Calculated properties

Compound  System  Method  Remark  Shortest W-Si distance from the solute [angstrom]  Shortest W-Co distance from the solute [angstrom]  Q_Bader(W solute) [e]  Atomic volume of the W solute (Voronoi) [Å^3]
Si-site W at the coincidence heterointerface of CoSi2(111) (Si termination) with TaN(0001) (WC prototype, Ta termination)  most favorable segregation site, 1 solute per 0.86 nm², supercell with 7:12 surface cells, rotation angle 10.9°, in-plane strains in TaN of -2.2% and -2.2%  r2SCAN  an idealized interface, with no sites tried inside the TaN  2.42  2.69  0.42  13.1